1. ScTiRhIr (F-43m): r2SCAN meta-GGA optical dielectric constant (real part, 633 nm) -0.12, optical dielectric constant (imaginary part, 633 nm) 15
2. hexagonal HfPSbTi (P63mc, #186): r2SCAN meta-GGA optical dielectric constant (real part, 633 nm) 5.7, optical dielectric constant (imaginary part, 633 nm) 17
3. tetragonal IrNbRhTi (I-4m2, #119): r2SCAN meta-GGA optical dielectric constant (real part, 633 nm) 8.3, optical dielectric constant (imaginary part, 633 nm) 30
4. tetragonal Nb2Zr (I4/mmm, #139): r2SCAN meta-GGA optical dielectric constant (real part, 633 nm) -7.2, optical dielectric constant (imaginary part, 633 nm) 21
5. monoclinic Ca2Ga2Ni4Y (C2/m, #12): r2SCAN meta-GGA optical dielectric constant (real part, 633 nm) -5.4, optical dielectric constant (imaginary part, 633 nm) 15
6. orthorhombic MnTi2Zr (Immm, #71): r2SCAN meta-GGA optical dielectric constant (real part, 633 nm) 5.1, optical dielectric constant (imaginary part, 633 nm) 33
7. monoclinic Ba3Ga2Sn7 (P2/m, #10): r2SCAN meta-GGA optical dielectric constant (real part, 633 nm) -5.2, optical dielectric constant (imaginary part, 633 nm) 21
8. rhombohedral LaPdPt2 (R-3m, #166): r2SCAN meta-GGA optical dielectric constant (real part, 633 nm) -3.3, optical dielectric constant (imaginary part, 633 nm) 26
9. orthorhombic YZn4 (Cmcm, #63): r2SCAN meta-GGA optical dielectric constant (real part, 633 nm) -8.7, optical dielectric constant (imaginary part, 633 nm) 7.9
10. tetragonal Mo4TiV5 (P4/mmm, #123): r2SCAN meta-GGA optical dielectric constant (real part, 633 nm) -0.30, optical dielectric constant (imaginary part, 633 nm) 27
11. HfPd6Bi (P4/mmm): r2SCAN meta-GGA optical dielectric constant (real part, 633 nm) 11, optical dielectric constant (imaginary part, 633 nm) 24
12. tetragonal AsPd5Pt (P4/mmm, #123): r2SCAN meta-GGA optical dielectric constant (real part, 633 nm) -6.5, optical dielectric constant (imaginary part, 633 nm) 19